Simulation summary

According to HSE06 ΔSCF on r²SCAN geometries, an In atom (with a share of the trapped electrons; neighbours O at 2.06, 2.10, 2.20 and 2.35 Å; nearest metal Ga at 2.63 Å; 2.16 Å from the defect) at an O vacancy (charge 0; the missing O was bonded to 1 In and 2 Ga; nearest metals Ga at 1.9 Å, In at 2.2 Å, Ga at 3.0 Å, In at 3.0 Å and Zn at 3.5 Å) in InGaZnO₄ in the amorphous state (remark: not checked against measurements; a learned potential made the glass; includes a lasting rearrangement of the glass) has a core-level In 3d binding-energy shift (relative to its element's mean in the defect-free film) of -0.45 eV.